Calculated properties

surface reaction CH2CCHC_ads → CHCCHC_ads + H_ads on single-crystal Ru(0001) / harmonic transition-state theory on RPBE//rev-vdW-DF2 / log10(kf/s⁻¹) at 200 °C 9.0 / log10(kf/s⁻¹) at 300 °C 9.8 / log10(kf/s⁻¹) at 400 °C 10.3 / log10 of the site-normalized backward rate constant in s⁻¹ at unit coverages, 300 °C 6.9
amorphous Hf2Si2O5N2, reaction Hf-O + H2O → Hf-OH + H-O of one molecule with one Hf-O bond, at one 2.36 Å bond picked as typical, with the attacked Hf bonded to 6 O and 1 N, and the leaving O to 3 Hf at angles of 91° and 124° to the bond / r2SCAN on r2SCAN+rVV10 geometries (remark: not checked against measurements; a learned potential made the glass; the search is unsure in glasses with a metal) / energy of the pre-reaction complex relative to the gas-phase molecule and the bare glass -0.07 eV